compound  system  functional  remark  result
α-cristobalite SiO2(101) with 4.9 single silanols per nm²  reaction O-SiHCl2* + O3 → O-SiCl2(OOOH)* (oxidant's insertion; following O-H* + SiHCl3 → O-SiHCl2* + HCl; the grafted Si is bonded to one O of the surface), 1.63 nm² cell  rev-vdW-DF2//r2SCAN+rVV10  not checked against measurements; its electronic state is in doubt; one determinant describes ozone poorly  activation barrier from the adsorbed state 0.36 eV; apparent activation energy (TS relative to the separated reactants) 0.13 eV; reverse barrier 3.32 eV; effective energy barrier (largest climb from any state to any later state on the path) 0.36 eV
NH2/NH-terminated β-Si3N4(0001) (6.0 NH2/nm², 6.0 NH/nm²)  etch step (*N)2(*NH)Si(CH3) + H2O(g) → (*N)2(*NH)Si(OH) + CH4(g) (H2O replacing CH3), simulation cell of 1.50 nm²  RPBE//r2SCAN+rVV10  r2SCAN+rVV10 missed its lab check on barriers; a lower path may exist; the saddle may be that of another motion  energy barrier from the adsorbed reactants to the transition state 2.51 eV; E(TS) − E(separated reactants) 2.44 eV; ΔE‡_rev (adsorbed products → TS) 3.90 eV
ScF3(100) at its sixfold site  ligand transfer F* + TiCl4 → Cl* + TiFCl3, which hands Cl to a top Sc atom (originally bonded to 6 F), 1.62 nm² cell  rev-vdW-DF2//r2SCAN+rVV10  r2SCAN+rVV10 missed its lab check on barriers; a higher saddle may lie on the way; a lower path may exist  intrinsic activation energy (relative to the adsorbed reactant) 0.63 eV; energy of the transition state relative to the isolated reactants -0.60 eV; barrier for the reverse step, starting from the adsorbed products 0.03 eV
RuO2(110) surface without adsorbates  reaction H2O → OH* + H* (dissociative adsorption), A = 1.18 nm² per surface cell  RPBE//r2SCAN+rVV10  r2SCAN+rVV10 missed its lab check on barriers; its electronic state is in doubt; r2SCAN+rVV10's magnetism here may be an artefact  activation barrier from the adsorbed state 0.14 eV; apparent activation energy (TS relative to the separated reactants) -0.53 eV; reverse barrier 0.17 eV
Si(110):H (1 H per top Si)  etch step (*Si)(*SiH)2SiI + HI(g) → (*Si)(*SiH)SiI2 + *SiH2 (HI breaking the Si-Si chain bond), simulation cell of 1.25 nm²  HSE06-D3(BJ)//r2SCAN+rVV10  r2SCAN+rVV10 missed its lab check on barriers; no saddle was found  energy barrier from the adsorbed reactants to the transition state 1.93 eV
otherwise clean Ge(001)-(2×1) surface  reaction SH* → S* + H* (decomposition of an adsorbed fragment; the group's H moves to a surface Ge atom that is two bonds from its site, and its S atom bonds to a surface Ge atom that is bonded to its site) at the two atoms of one dimer (Ge-SH and Ge-H), A = 2.56 nm² per surface cell  RPBE//r2SCAN+rVV10  r2SCAN+rVV10 missed its lab check on barriers; may be too high, as neighbouring dimers tilt alike at a saddle  E_a, largest rise from a local minimum to a saddle point 1.22 eV; reverse barrier (largest rise from a minimum to a saddle) 1.04 eV
hydroxylated (010) surface of β-Ga2O3 with terminal and bridging OH densities of 5.8 and 5.8 nm⁻², respectively  reaction O-H* + In(NMe2)3 → O-In(NMe2)2* + HNMe2 (first ligand exchange), A = 1.37 nm² per surface cell  ωB97M-V//r2SCAN+rVV10  r2SCAN+rVV10 missed its lab check on barriers; a barrierless path may exist; a more strongly bound state lies off this path  activation barrier from the adsorbed state 0.44 eV
(110) face of GaAs with no preadsorbed species  etch step *Ga + *AsH2 + HBr(g) → *Ga-Br + AsH3(g) (HBr turning AsH2 into AsH3; once the site has reacted with 2 HBr), simulation cell of 1.35 nm²  rev-vdW-DF2//r2SCAN+rVV10  not checked against measurements; the barrier may be largely the molecule's release from another site  energy barrier from the adsorbed reactants to the transition state 0.43 eV; E(TS) − E(separated reactants) -0.22 eV; ΔE‡_rev (adsorbed products → TS) 0.83 eV
2 × 1 H-covered (001) surface of cubic 3C-SiC  reaction AlCH3(g) + H* → AlH(CH3)* (insertion in a surface bond) at a surface Si atom, A = 1.52 nm² per surface cell  r2SCAN+rVV10  not checked against measurements  activation barrier from the adsorbed state 0.69 eV; apparent activation energy (TS relative to the separated reactants) 0.12 eV; reverse barrier 1.96 eV
Ge(001)-(2×1):H surface, apart from the reacting sites  reaction Si3H8(g) → SiH(SiH3)2* + H* (dissociative adsorption; SiH(SiH3)2 goes to the Ge atom and H to the Sn atom) at the two atoms of one dimer (bare Ge and bare Sn), A = 2.56 nm² per surface cell  RPBE//r2SCAN+rVV10  r2SCAN+rVV10 missed its lab check on barriers; a lower path may exist  activation barrier from the adsorbed state 0.73 eV; apparent activation energy (TS relative to the separated reactants) 1.15 eV; reverse barrier 1.43 eV; effective energy barrier (largest climb from any state to any later state on the path) 1.15 eV
(110)-oriented GaP with a clean surface  etch step SOCl2(g) → Cl (on 1 Ga) + SOCl (on 1 P) (SOCl2 breaking its S-Cl bond), surface area of 1.25 nm² per cell  HSE06-D3(BJ)//r2SCAN+rVV10  not checked against measurements  intrinsic activation energy (relative to the adsorbed reactant) 0.17 eV; energy of the transition state relative to the isolated reactants -0.68 eV; reverse barrier 1.25 eV; overall activation barrier (maximum energy increase from any state to a subsequent one) 0.17 eV
Nb(110) with 0.8 F per nm² on its terrace  etch step *NbF4 + *F → NbF5(g) (the Nb is an adatom, and takes F from the terrace), 1.23 nm² cell  RPBE//r2SCAN+rVV10  not checked against measurements; a higher saddle may lie on the way  activation barrier 0.88 eV
(111) surface of palladium carrying 1.0 F per nm² on the terrace  etch step *PdF + *F → PdF2(g) (the Pd is an adatom, and takes F from the terrace), surface area of 1.05 nm² per cell  r2SCAN+rVV10  not checked against measurements; r2SCAN+rVV10's magnetism here may be an artefact; the saddle may be that of another motion  activation barrier 0.01 eV; barrier for the reverse step, starting from the adsorbed products 0.72 eV
bare (-111) surface of monoclinic HfO2  reaction SiH4 → SiH3* + H* (dissociative adsorption), in-plane supercell area of 1.31 nm²  RPBE//r2SCAN+rVV10  r2SCAN+rVV10 missed its lab check on barriers; a higher saddle may lie on the way  E_a (from the adsorbed state) 0.17 eV; ΔE‡ relative to separated reactants 0.47 eV; reverse barrier 0.20 eV; overall E_a (max. rise from any state to a later state) 0.47 eV
hydroxylated bixbyite In2O3(111) (3.4 bridging OH nm⁻²)  reaction O-InMe2* + H2O2 → O-InMe(OMe)* + H2O (oxidant's insertion; following O-H* + InMe3 → O-InMe2* + CH4; the grafted In is bonded to one O and one OH of the surface), A = 1.78 nm² per surface cell  HSE06-D3(BJ)//r2SCAN+rVV10  not checked against measurements; a higher saddle may lie on the way; a lower path may exist; other bonds change too; the barrier may be largely the molecule's release from another site  activation barrier from the adsorbed state 1.84 eV; apparent activation energy (TS relative to the separated reactants) 0.45 eV; activation energy of the reverse reaction starting from an intermediate 4.17 eV
pristine (1-102) facet of α-Al2O3  etch step *AlCl2 + HCl(g) → *AlCl2-Cl + H (on 1 Cl) (HCl splitting its H-Cl bond; once the site has reacted with 2 HCl), simulation cell of 1.22 nm²  HSE06-D3(BJ)//r2SCAN+rVV10  not checked against measurements; a lower path may exist  energy barrier from the adsorbed reactants to the transition state 0.80 eV; E(TS) − E(separated reactants) 0.08 eV
bare wurtzite ZnO(10-10)  reaction Si2Cl6 → SiCl3* + SiCl3* (dissociative adsorption; SiCl3 = trichlorosilyl), 1.34 nm² cell  HSE06-D3(BJ)//r2SCAN+rVV10  r2SCAN+rVV10 missed its lab check on barriers  activation barrier from the adsorbed state 0.31 eV; apparent activation energy (TS relative to the separated reactants) -1.06 eV; reverse barrier 2.13 eV; effective energy barrier (largest climb from any state to any later state on the path) 0.31 eV
bare Al(111)  reaction WCl5 → WCl4* + Cl* (dissociative adsorption), 1.10 nm² cell  RPBE//r2SCAN+rVV10  r2SCAN+rVV10 missed its lab check on barriers  activation barrier from the adsorbed state 0.09 eV; apparent activation energy (TS relative to the separated reactants) -1.24 eV; reverse barrier 0.39 eV
α-AlF3(01-12) at the hexacoordinated surface site  ligand transfer F* + Ga(NMe2)3 → NMe2* + GaF(NMe2)2, which hands NMe2 to a top Al atom (originally bonded to 6 F), surface area of 1.92 nm² per cell  RPBE//r2SCAN+rVV10  r2SCAN+rVV10 missed its lab check on barriers; the saddle may be that of another motion  intrinsic activation energy (relative to the adsorbed reactant) 1.69 eV; energy of the transition state relative to the isolated reactants 1.21 eV; barrier for the reverse step, starting from the adsorbed products 0.95 eV; highest overall barrier between any state and a later state, with the desorption step counted 1.69 eV
anatase TiO2(001) without adsorbates  etch step CHF3(g) → CF2 (near the surface, with no covalent bond to it) + F (on 1 Ti) + H (on 1 O), with the surface's Ti-O parted (CHF3 breaking its C-F bond), surface area of 1.28 nm² per cell  rev-vdW-DF2//r2SCAN+rVV10  not checked against measurements; a higher saddle may lie on the way; other bonds change too; the saddle covers only a later part of the step; the surface is metastable, as it has a lower form  intrinsic activation energy (relative to the adsorbed reactant) 0.59 eV; energy of the transition state relative to the isolated reactants 0.21 eV; overall activation barrier (maximum energy increase from any state to a subsequent one) 0.59 eV
bare (110) face of InP  reaction Sb(CH3)3(g) → Sb(CH3)2* + CH3* (dissociative adsorption; Sb(CH3)2 goes to the P atom and CH3 to the In atom) at two bonded surface atoms (bare In and bare P), in-plane supercell area of 1.47 nm²  r2SCAN+rVV10  this method missed its lab check on barriers; a higher saddle may lie on the way  E_a (from the adsorbed state) 1.92 eV; ΔE‡ relative to separated reactants 0.81 eV; reverse barrier 2.05 eV
InF3(01-12) surface  ligand transfer F* + AlCl3 → Cl* + AlFCl2, which hands Cl to a top In atom (originally bonded to 6 F), surface area of 1.17 nm² per cell  rev-vdW-DF2//r2SCAN+rVV10  r2SCAN+rVV10 missed its lab check on barriers; a higher saddle may lie on the way; a lower path may exist  intrinsic activation energy (relative to the adsorbed reactant) 0.59 eV; energy of the transition state relative to the isolated reactants -1.63 eV; barrier for the reverse step, starting from the adsorbed products 0.12 eV
vitreous LaAlO3  reaction Al-O + H2O → Al-OH + H-O of one molecule with one Al-O bond, at the bond with the lowest-energy activated complex found  r2SCAN+rVV10  barely checked against measurements; a learned potential made the glass; probably about 0.2 eV too low, to judge by coupled cluster on molecules; the search is unsure in glasses with a metal; the molecule may have easier ways to react; the attacked bond doesn't fully break; includes the molecule's move from another atom, where it may react more easily  ΔE‡ relative to the molecule's lowest minimum beside the bond 0.05 eV
clean copper (100) surface  reaction AlMe3 → AlMe2* + Me* (dissociative adsorption), A = 1.01 nm² per surface cell  r2SCAN+rVV10  this method missed its lab check on barriers; the saddle may be that of another motion  activation barrier from the adsorbed state 0.29 eV; apparent activation energy (TS relative to the separated reactants) -1.11 eV; reverse barrier 0.15 eV; effective energy barrier (largest climb from any state to any later state on the path) 0.29 eV
clean AlN(000-1) with a 2×2 Al-adatom reconstruction  reaction NH2N(CH3)2(g) → NH2* + N(CH3)2* (dissociative adsorption; NH2 goes to the N rest atom and N(CH3)2 to the Al adatom) at an adatom and the nearest rest atom (bare Al and bare N), A = 1.00 nm² per surface cell  rev-vdW-DF2//r2SCAN+rVV10  r2SCAN+rVV10 missed its lab check on barriers  activation barrier from the adsorbed state 1.28 eV; apparent activation energy (TS relative to the separated reactants) -0.97 eV
amorphous hydrogenated silicon with 10 at.% hydrogen content (simulated as H12Si108)  reaction Si-H + HBr → Si-Br + H2 of one molecule with one Si-H bond, cleaving one typical 1.5 Å bond, attacked Si center with r_Si–H = 1.50 Å and r_Si–Si = 2.33/2.35/2.48 Å, leaving H coordinated by 1 Si  PBE0-D3(BJ) on r2SCAN+rVV10 geometries  barely checked against measurements; a learned potential made the glass; probably about 0.2 eV too low, to judge by coupled cluster on molecules  ΔE‡ relative to the molecule's lowest minimum beside the bond 0.07 eV
vitreous Nb2O5  reaction Nb-O + NH3 → Nb-NH2 + H-O of one molecule with one Nb-O bond, for one representative 2.01 Å Nb–O bond, attacked Nb coordinated by 5 O, leaving O by 3 Nb, at 105° and 124° to the breaking bond  rev-vdW-DF2 on r2SCAN+rVV10 geometries  barely checked against measurements; a learned potential made the glass; other bonds change too; probably about 0.2 eV too low, to judge by coupled cluster on molecules; the search is unsure in glasses with a metal; includes the molecule's move from another atom, where it may react more easily  ΔE‡ relative to the molecule's lowest minimum beside the bond 1.77 eV
hydroxylated MgO(111) with 13.1 OH per nm² in bridging sites  etch step *Mg + *OH + HF(g) → *Mg-F + H2O(g) (HF turning OH into H2O), simulation cell of 0.91 nm²  RPBE//r2SCAN+rVV10  not checked against measurements; the saddle may be that of another motion  energy barrier from the adsorbed reactants to the transition state 0.75 eV; E(TS) − E(separated reactants) 0.19 eV; ΔE‡_rev (adsorbed products → TS) 1.52 eV
(111) surface of rhodium carrying 4.0 Br per nm² on the terrace  etch step *RhBr2 + *Br → RhBr3(g) (the Rh is an adatom, and takes Br from the terrace), surface area of 0.99 nm² per cell  r2SCAN+rVV10  not checked against measurements; a higher saddle may lie on the way; r2SCAN+rVV10's magnetism here may be an artefact; the saddle may be that of another motion  activation barrier 0.25 eV; barrier for the reverse step, starting from the adsorbed products 0.26 eV
vitreous Y2O3  reaction Y-O + NH3 → Y-NH2 + H-O of one molecule with one Y-O bond, at one representative 2.21 Å Y–O bond, attacked Y coordinated by 6 O, leaving O by 4 Y at 94°, 106° and 132° to that bond  PBE0-D3(BJ) on r2SCAN+rVV10 geometries  barely checked against measurements; a learned potential made the glass; other bonds change too; probably about 0.2 eV too low, to judge by coupled cluster on molecules; the search is unsure in glasses with a metal; the highest of 2 saddles; includes the molecule's move from another atom, where it may react more easily; the attacked bond doesn't fully break  ΔE‡ relative to the molecule's lowest minimum beside the bond 0.96 eV
bare monoclinic ZrO2(001) slab  etch step *OH + *OH → *O + H2O(g) (H2O forming from OH and a neighbouring OH; once the site has reacted with 2 HF), simulation cell of 1.07 nm²  RPBE//r2SCAN+rVV10  not checked against measurements; the initial surface may have a lower form; the surface is metastable, as it has a lower form  energy barrier 0.83 eV; ΔE‡_rev (adsorbed products → TS) 0.13 eV